DFT results

a shorted capacitor of tetragonal (P4mm) BaTiO3 (001) between Cr(001) electrodes, 17 cation planes thick, ending in BaO, bcc Cr strained to fit the film, started as one domain by r2SCAN+rVV10 (remark: not checked against measurements) => lower principal epitaxial strain of the electrode on the film (tensile positive) -0.6 %, algebraically larger principal strain of the electrode made commensurate with the film (compression negative) -0.6 %
shorted MIM capacitor with a monoclinic (P21/c) HfO2(001) dielectric and Ir(110) electrodes, 8 cation planes thick, clamped to the polar phase's lattice, twofold axis a along the polar phase's long axis, fcc Ir strained to fit the film, abrupt single-domain model by r2SCAN+rVV10 (remark: not checked against measurements) => lower principal epitaxial strain of the electrode on the film (tensile positive) -4.0 %, algebraically larger principal strain of the electrode made commensurate with the film (compression negative) -2.3 %